First-principles data

[PBE] ZnFe2HfO6 [No. 146]: lowest zone-center optical phonon frequency (negative if imaginary) = 109.6 cm^-1